formula, functional, separation work [J/m2], shortest interatomic distance across the interface [Å], interfacial dipole [eV]
P-3m1 Ba3MgNb2O9(0001) on Pna21 CdP2(110), r²SCAN+rVV10, 0.969, 2.16, -2.09